{"formula": "Ti2Cu", "sg": "I4/mmm", "case": "(101) surface, ending in Ti over Ti and, on the other side, ending in Cu over Ti", "xc": "DFT-r2SCAN", "average surface energy of the two slab faces [J/m^2]": 2.37, "tensile surface stress averaged over both faces and all in-plane directions [N/m]": 2.3}
{"formula": "rutile germanium dioxide", "sg": "No. 136", "case": "Si_Ge center", "xc": "DFT-HSE06", "remark": "shallow levels aren't counted", "charge state stable across the entire band gap [e]": 0}
{"formula": "P2 Ru2 Sr1", "sg": "No. 139", "case": "(101) face, P-terminated, with Ru beneath", "xc": "DFT-r2SCAN", "Δz of surface P (positive away from the slab center) [Å]": -0.02}
{"formula": "Ir3 Ni4", "sg": "No. 139", "case": "(103) face, terminated by half a plane of Ir, with Ir and Ni beneath", "xc": "DFT-r2SCAN", "E_vac − E_F [eV]": 4.82}
{"formula": "MnSn", "sg": "P6/mmm", "case": "(10-11) surface, ending in 2 Mn over Sn and, on the other side, ending in Sn over MnSn", "xc": "DFT-r2SCAN", "average surface energy of the two slab faces [J/m^2]": 1.06, "tensile surface stress averaged over both faces and all in-plane directions [N/m]": 0.6}
{"formula": "BPS₄ (boron thiophosphate)", "sg": "No. 23", "case": "self-localized electron", "xc": "r2SCAN+rVV10", "remark": "no self-trapped carrier was found", "polaron binding energy [eV]": 0.00}
{"formula": "spinel manganese ferrite", "case": "(100) face, terminated by half a plane of Mn, with 2 O beneath", "xc": "r2SCAN+U", "surface energy per unit area [J/m^2]": 1.29}
{"formula": "Br6 Na1 Re1", "sg": "No. 12", "xc": "r2SCAN+rVV10", "single-layer total magnetization [μB per formula unit]": 2, "overall nucleus-to-nucleus thickness of the 2D sheet [Å]": 3.58, "stacking period per layer in the parent crystal [Å]": 5.45, "nearest atom-pair distance across the interlayer gap [Å]": 3.69}